Simulation summary

Within r²SCAN+rVV10, CsK2AgI4 (space group Cmcm) is found to have a quadrupole coupling size (K) of 0.805 MHz, a highest NQR line (K) of 0.403 MHz, a field gradient Vzz (Ag) of -1.00 ×10²¹ V/m² and a field gradient's asymmetry (Ag) of 0.26. TiSbS2 (space group C2/c) was studied in DFT-r2SCAN, where its quadrupole coupling size (Sb) equals 379 MHz, its highest NQR line (Sb) equals 113 MHz, its field gradient Vzz (S) equals 5.87 ×10²¹ V/m², its field gradient's asymmetry (S) equals 0.05, its quadrupole coupling size (S) equals 9.85 MHz and its highest NQR line (S) equals 4.93 MHz. Within DFT-r2SCAN, SrNi$_5$Sb$_2$ (space group Immm, orthorhombic) is found to have a quadrupole coupling size (Sb) of 129 MHz and a highest NQR line (Sb) of 35.5 MHz. Bi$_2$MoO$_6$ (space group Cmce, orthorhombic) was studied in DFT-r2SCAN, where its quadrupole coupling size (Mo) equals 7.75 MHz and its highest NQR line (Mo) equals 2.31 MHz. Within DFT-r2SCAN, Hf$_3$Zr$_3$FeGa$_2$ (space group P$\bar{6}$2m, hexagonal) is found to have a quadrupole coupling size (Ga) of 40.4 MHz and a highest NQR line (Ga) of 20.2 MHz. Within DFT-r2SCAN, CaGaIrO6 (space group P-31c) is found to have a quadrupole coupling size (Ga) of 7.80 MHz, a highest NQR line (Ga) of 4.12 MHz, a field gradient Vzz (O) of 6.04 ×10²¹ V/m², a field gradient's asymmetry (O) of 0.27, a quadrupole coupling size (O) of 3.74 MHz and a highest NQR line (O) of 1.11 MHz. LaNiCuAs$_2$ (space group I$\bar{4}$m2, tetragonal) was studied in DFT-r2SCAN, where its quadrupole coupling size (Ni) equals 5.50 MHz, its highest NQR line (Ni) equals 2.75 MHz, its field gradient Vzz (Cu) equals 1.00 ×10²¹ V/m², its field gradient's asymmetry (Cu) equals 0.00, its quadrupole coupling size (Cu) equals 5.31 MHz and its highest NQR line (Cu) equals 2.65 MHz. Within DFT-r2SCAN, Zr$_4$InN (space group P2/m, monoclinic) is found to have a quadrupole coupling size (N) of 0.874 MHz and a highest NQR line (N) of 0.704 MHz. Ba$_2$MgHfS$_5$ (space group Cmc2$_1$, orthorhombic) was studied in r²SCAN+rVV10, where its quadrupole coupling size (Hf) equals 1663 MHz and its highest NQR line (Hf) equals 344 MHz. BaLa$_2$MgCo (space group P4/mmm, tetragonal) was studied in DFT-r2SCAN, where its quadrupole coupling size (La) equals 25.4 MHz, its highest NQR line (La) equals 5.37 MHz, its field gradient Vzz (Mg) equals -2.82 ×10²¹ V/m², its field gradient's asymmetry (Mg) equals 0.00, its quadrupole coupling size (Mg) equals 13.6 MHz and its highest NQR line (Mg) equals 4.07 MHz. BaLaRh (space group R$\bar{3}$m, rhombohedral) was studied in r²SCAN+rVV10, where its quadrupole coupling size (La) equals 17.1 MHz, its highest NQR line (La) equals 3.66 MHz, its field gradient Vzz (Rh) equals -2.03 ×10²¹ V/m² and its field gradient's asymmetry (Rh) equals 0.00. Within DFT-r2SCAN, Ti$_3$MnRh$_2$Al$_3$ (space group P$\bar{6}$2m, hexagonal) is found to have a quadrupole coupling size (Al) of 3.84 MHz and a highest NQR line (Al) of 1.14 MHz. Within r²SCAN+rVV10, Tl2BrCl (space group P4/mmm) is found to have a quadrupole coupling size (Cl) of 0.026 MHz and a highest NQR line (Cl) of 0.013 MHz. Ti$_2$V$_5$Mo$_2$ (space group C2/m, monoclinic) was studied in DFT-r2SCAN, where its quadrupole coupling size (Mo) equals 1.18 MHz and its highest NQR line (Mo) equals 0.323 MHz. Co$_2$NiSi$_2$ (space group P4/mbm, tetragonal) was studied in DFT-r2SCAN, where its quadrupole coupling size (Ni) equals 15.2 MHz, its highest NQR line (Ni) equals 7.59 MHz, its field gradient Vzz (Si) equals -2.34 ×10²¹ V/m² and its field gradient's asymmetry (Si) equals 0.69. Within DFT-r2SCAN, Mg$_2$Rh$_5$CuSi$_2$ (space group P4/mbm, tetragonal) is found to have a quadrupole coupling size (Cu) of 2.04 MHz, a highest NQR line (Cu) of 1.02 MHz, a field gradient Vzz (Si) of 1.63 ×10²¹ V/m² and a field gradient's asymmetry (Si) of 0.55. Within DFT-r2SCAN, VW$_2$Al (space group Ama2, orthorhombic) is found to have a quadrupole coupling size (Al) of 1.75 MHz and a highest NQR line (Al) of 0.470 MHz. Within r²SCAN+rVV10, RbHIBr (space group Pm, monoclinic) is found to have a quadrupole coupling size (H) of 0.037 MHz, a highest NQR line (H) of 0.028 MHz, a field gradient Vzz (I) of 32.2 ×10²¹ V/m², a field gradient's asymmetry (I) of 0.01, a quadrupole coupling size (I) of 535 MHz and a highest NQR line (I) of 160 MHz. AcMnIO$_6$ (space group P312, trigonal) was studied in DFT-r2SCAN, where its quadrupole coupling size (O) equals 8.57 MHz and its highest NQR line (O) equals 2.55 MHz. Within r²SCAN+rVV10, B$_3$N$_3$H$_3$F$_3$ (space group R$\bar{3}$c, rhombohedral) is found to have a quadrupole coupling size (N) of 1.79 MHz, a highest NQR line (N) of 1.77 MHz, a field gradient Vzz (H) of 3.66 ×10²¹ V/m², a field gradient's asymmetry (H) of 0.11, a quadrupole coupling size (H) of 0.253 MHz and a highest NQR line (H) of 0.197 MHz. Cs$_3$(B$_{12}$Cl$_{12}$)I (space group R$\bar{3}$m, rhombohedral) was studied in DFT-r2SCAN, where its quadrupole coupling size (I) equals 68.3 MHz and its highest NQR line (I) equals 20.5 MHz. RbLuGeS$_3$ (space group P2$_1$/m, monoclinic) was studied in r²SCAN+rVV10, where its quadrupole coupling size (Lu) equals 184 MHz, its highest NQR line (Lu) equals 38.6 MHz, its field gradient Vzz (Ge) equals -9.62 ×10²¹ V/m², its field gradient's asymmetry (Ge) equals 0.23, its quadrupole coupling size (Ge) equals 45.6 MHz and its highest NQR line (Ge) equals 7.56 MHz. Within r²SCAN+U, Ni$_2$HfGeO$_6$ (space group R3, rhombohedral) is found to have a quadrupole coupling size (Ge) of 6.83 MHz and a highest NQR line (Ge) of 1.14 MHz. Within r²SCAN+rVV10, Ba$_2$IrNSe (space group P4/mmm, tetragonal) is found to have a quadrupole coupling size (N) of 2.26 MHz, a highest NQR line (N) of 1.69 MHz, a field gradient Vzz (Se) of -9.56 ×10²¹ V/m² and a field gradient's asymmetry (Se) of 0.00.